DFT results

Compound & Symmetry & Case & Functional & Remark & Lanthanum-139 principal hyperfine constant closest to zero [MHz] & ¹³⁹La A-tensor principal component (intermediate in magnitude) [MHz] & Largest-magnitude principal value of the ¹³⁹La hyperfine tensor [MHz] \\
\hline
hexagonal lanthanum oxide & P$\bar{3}$m1 & Va$_{\mathrm{La}}$–N$_{\mathrm{O}}$ center, charge +1, spin 1/2, on the O site with 4 La at a mean 2.39 Å, about C1 symmetry, nucleus: La with 7 O at 2.30 to 2.78 Å, 3.73 Å from the atom with the most spin & HSE06 & the isotropic part lacks core polarization & 16.4 & 16.8 & 23.9 \\